DFT results

| Crystal | Space group | Case | Theory | Remark | Result |
|---|---|---|---|---|---|
| CaLaS2 | - | (110) surface slab, about 12 Å thick ({100} on the underlying cubic axes) | r2SCAN | - | D(E) averaged from about 0.2 eV below to about 0.2 eV above EF 0.356 states/eV per atom |
| TaIr2Ga | I4/mmm | (100) surface, 6.0 Å film | LDA | doubtful | D(E) averaged from about 0.2 eV below to about 0.2 eV above EF 0.923 states/eV per atom |
| (001)-oriented orthorhombic TaPt surface | #51 | 5.0 Å film | PBEsol | - | D(E) averaged from about 0.2 eV below to about 0.2 eV above EF 0.966 states/eV per atom |
| orthorhombic Ga3Al2AsNP3 | #20 | - | PET-OMAD-S (machine-learned potential) | - | cell volume per atom 18.3 Å³ per atom |
| trigonal Hf6N2O | #162 | - | r2SCAN-L | - | D(E) averaged from about 0.4 eV below to about 0.4 eV above EF 0.629 states/eV per atom |
| cubic Ir4Cu3O12 | #204 | Fe at the Ir position (Fe_Ir), 1 in 8 | r2SCAN | - | D(E) averaged from about 0.4 eV below to about 0.4 eV above EF 0.484 states/eV per atom; DOS spin polarization near EF -3.97 %; total spin magnetic moment of the cell 10.27 μB; maximum local spin moment 3.859 μB |
| LiInSi2O6 pyroxene | - | - | PBEsol | - | ΔHf -2.51 eV per atom |
| monoclinic PtTa2Te6 | #12 | - | rVV10 | - | B0 34 GPa |
| YScSe2 | P4/mmm | neutral Se-on-Sc antisite, 32-atom cell | HLE17 | - | D(E) averaged from about 0.4 eV below to about 0.4 eV above EF 0.663 states/eV per atom |
| (10-11)-oriented rhombohedral Ir2Ni3 surface | #166 | 4.5 Å film | PBEsol | - | surface energy 2.88 J m-2 |
| tetragonal HfPd6Al | #123 | neutral vacant Pd site (Va_Pd) (next to 2 Al, 2 Hf and 8 Pd), 32-atom cell, from the pure elements | optPBE-vdW | doubtful: it includes the strain energy of another functional's geometry | formation energy 1.54 eV |
| monoclinic Ge2Si5 | #12 | - | HSE06 | - | calculated largest spacing between adjacent energy levels near the Fermi level 1.015 eV; calculated gap between the highest occupied and lowest unoccupied levels 1.015 eV |
| cubic TiAgCu4 | #216 | neutral Ag-on-Cu antisite defect (Ag_Cu), 24-atom cell | PBEsol | - | D(E) averaged from about 0.4 eV below to about 0.4 eV above EF 0.598 states/eV per atom |
| orthorhombic Mg2FeGa3 | #63 | - | HSE06 | - | total magnetic moment per atom 0.44 μ_B/atom |
| rhombohedral RbZn4P3 | #166 | - | TASK | - | calculated largest spacing between adjacent energy levels near the Fermi level 1.086 eV; calculated gap between the highest occupied and lowest unoccupied levels 1.086 eV |
| Hf3Zr3Ti2N8 | Cm | neutral N vacancy (next to 4 Hf, 1 Ti and 1 Zr), 48-atom cell | r2SCAN+SOC | - | D(E) averaged from about 0.4 eV below to about 0.4 eV above EF 0.374 states/eV per atom |